Simulation summary

OH-terminated α-cristobalite SiO2(101) with 4.9 single Si-OH groups per nm², band of the Si-O stretch of OH bonded to Si (the lower in wavenumber of 2 such; one mode per cell) at the reacting site after the step O-H* + SiMe2(NMe2)2 → O-SiMe(NMe2)2* + CH4, cell area 1.6 nm² by rev-vdW-DF2 (remark: such values missed their lab check in r2SCAN+rVV10; the product may have lower forms) → harmonic wavenumber 874 cm-1